{"compound": "Al3V3N8", "space_group": "R-3m, no. 166", "method": "PET-MAD-S 1.6+D3(BJ) (machine-learned potential)", "atomic volume [Å³ per atom]": 9.5}
{"compound": "MgCd2Zn3O6", "space_group": "Cm, no. 8", "method": "PBEsol", "atomic volume [Å³ per atom]": 13.2}
{"compound": "ordered Sc0.6In0.2Ga0.2N", "space_group": "I4mm, no. 107", "system": "uniaxially strained by -1% along [001]", "method": "PBEsol", "mean transverse strain ε_trans [%]": 0.282}
{"compound": "ordered AlP0.5As0.5", "space_group": "R3m, no. 160", "method": "GFN1-xTB (tight binding)", "bulk modulus K [GPa]": 69}